DFT results

We ran PBEsol on cubic Ag₃VTe₄ (P4̄3m) and found that its shear modulus (Hill average) is 8.63 GPa, its Young's modulus (Hill average) is 22.83 GPa, its elastic constant C11 is 38.30 GPa and its elastic constant C12 is 13.21 GPa.